First-principles data

With r2SCAN, we obtain for a Hg-on-Ga substitution (HgGa) in Mg2Cu3Ga in P63/mmc (1 out of 6) a ΔE_sub of 0.94 eV.
With PET-OMAD-S (machine-learned potential), we obtain for a P-on-Te substitution (PTe) in GaBiTe2 in R-3m (1 out of 14) a ΔE_sub of 0.50 eV.
With LDA, we obtain for a Sb-on-As substitution (SbAs) (next to 6 Os and 3 Zr) in ZrOsAs in P31m (1 out of 9) (remark: doubtful: it includes the strain energy of another functional's geometry) a ΔE_sub of 1.12 eV.
Calculations on a Cd-on-Al substitution (CdAl) in Ga3AlSb4 in Pm (1 out of 4) with r2SCAN yield a ΔE_sub of 0.76 eV.
With optPBE-vdW, we obtain for a Pb-on-Bi substitution (PbBi) (next to 3 Bi and 3 Se) in SnBiSe in P3m1 (1 out of 8) (remark: doubtful: it includes the strain energy of another functional's geometry) a ΔE_sub of 0.24 eV.
Calculations on a Co-on-Ir substitution (CoIr) in Mg3Y3Ir2Al in P31m (1 out of 6) with PBEsol yield a ΔE_sub of 1.68 eV.
With rev-vdW-DF2, we obtain for Cl substituting for Se (site 7 of 7) in Sn3PtSSe7 in P1 (1 in 14) a ΔE_sub of -0.81 eV.
Calculations on Na substituting for Sr in SrCaGe in P31m (1 in 9) with HSE06 (remark: doubtful: it includes the strain energy of another functional's geometry) yield a ΔE_sub of 1.22 eV.
Calculations on a Lu-on-Ir substitution (LuIr) in IrGe4 in P3121 (1 out of 6) with HSE06 yield a ΔE_sub of 2.59 eV.
Calculations on Pb substituting for Sn in Cu2ZnSnS4 in Pmn21 (1 in 4) with PET-OMat-S (machine-learned potential) yield a ΔE_sub of 0.77 eV.
Calculations on a Ga-on-Pt substitution (GaPt) (next to 3 Pt and 3 Te) in mitrofanovite Pt3Te4 (1 out of 12) with PET-OMAD-S (machine-learned potential) yield a ΔE_sub of 0.31 eV.
With PBEsol, we obtain for an In-on-Si substitution (InSi) in Ti5Ge2Si in Fmmm (1 out of 4) a ΔE_sub of 1.65 eV.
Calculations on a Cu-on-Sn substitution (CuSn) in Ti3Sn in Pm-3m (1 out of 8) with HSE06 yield a ΔE_sub of 1.69 eV.
Calculations on a Cd-on-Al substitution (CdAl) in MgZrRhAl in F-43m (1 out of 8) with SevenNet-0 (machine-learned potential) yield a ΔE_sub of 0.79 eV.
With optB88-vdW, we obtain for a Sb-on-S substitution (SbS) in 1T-NbS2 (1 out of 18) (remark: doubtful: it includes the strain energy of another functional's geometry) a ΔE_sub of 2.28 eV.
Calculations on a Li-on-Au substitution (LiAu) in ZrAuGe2 in P4/mmm (1 out of 8) with r2SCAN yield a ΔE_sub of -0.34 eV.
Calculations on a Be-on-Mg substitution (BeMg) in MgHg2Zn2Se5 in I-4m2 (1 out of 5) with HSE06 yield a ΔE_sub of 1.13 eV.
Calculations on a Sb-on-Sn substitution (SbSn) in Pb3SnSe2Te2 in P4mm (1 out of 4) with LDA (remark: doubtful: it includes the strain energy of another functional's geometry) yield a ΔE_sub of 0.80 eV.
With r2SCAN, we obtain for Bi substituting for W (site 1 of 3) in Ta3W3Mo in Cm (1 in 12) a ΔE_sub of 3.11 eV.
Calculations on a Ta-on-Hf substitution (TaHf) in HfPt2Ni in P4/mmm (1 out of 8) with HSE06 yield a ΔE_sub of 2.15 eV.
With HSE06, we obtain for an In-on-Si substitution (InSi) (site 1 of 2) in HfWSi2C4 in P3m1 (1 out of 8) (remark: doubtful: it includes the strain energy of another functional's geometry) a ΔE_sub of 2.79 eV.
With PET-OMat-S (machine-learned potential), we obtain for Zr substituting for La in LaPd7 in Fm-3m (1 in 4) a ΔE_sub of -0.18 eV.
With PBEsol, we obtain for a P-on-As substitution (PAs) (site 1 of 7) in InAl7As7Sb in Cm (1 out of 21) a ΔE_sub of -0.20 eV.
Calculations on a Ti-on-Sc substitution (TiSc) (8-fold site) in Sc5Ge3 in P63/mcm (1 out of 20) with optB88-vdW (remark: doubtful: it includes the strain energy of another functional's geometry) yield a ΔE_sub of 0.55 eV.
With HSE06, we obtain for a Bi-on-Ta substitution (BiTa) in TiTaSn4 in I4/mcm (1 out of 4) a ΔE_sub of 1.64 eV.
With r2SCAN+SOC, we obtain for a Pd-on-Ag substitution (PdAg) (14-fold site) in SrAg6Sn2 in P4/mmm (1 out of 24) (remark: doubtful: it includes the strain energy of another functional's geometry) a ΔE_sub of -0.42 eV.
Calculations on an In-on-Al substitution (InAl) in Ta5AlSi2 in Fmmm (1 out of 4) with PBEsol yield a ΔE_sub of 1.20 eV.
With PET-MAD-S 1.6 (machine-learned potential), we obtain for a vanadium-on-Mo substitution (site 3 of 3) in HfMoN2 in P312 (1 out of 9) a ΔE_sub of -0.84 eV.
With r2SCAN+rVV10, we obtain for a Ca-on-Cu substitution (CaCu) in wurtzite-stannite Cu2ZnGeS4 (1 out of 8) (remark: doubtful: it includes the strain energy of another functional's geometry) a ΔE_sub of -1.56 eV.
Calculations on a Ge-on-Bi substitution (GeBi) (site 2 of 2) in CuBi4Te7 in P-3m1 (1 out of 12) with LDA yield a ΔE_sub of 0.46 eV.
Calculations on Mg substituting for Sc in ScIn2GaN4 in Cm (1 in 4) with PBEsol yield a ΔE_sub of 3.09 eV.
Calculations on Zn substituting for Mg (next to 4 Ag and 4 Mg) in Mg2LaAg in F-43m (1 in 16) with PET-OMat-S (machine-learned potential) yield a ΔE_sub of 0.23 eV.